Calculated properties

## hexagonal AuBiCa [P6_3mc, #186], +1.5% isotropic strain within the (0001) plane
r²SCAN results
reflectivity at 589 nm: 51.42 %
index of refraction n for 589 nm light: 4.436
imaginary part of the refractive index at 589 nm: 2.642
index of refraction n for 193 nm light: 1.287
imaginary part of the refractive index at 193 nm: 2.050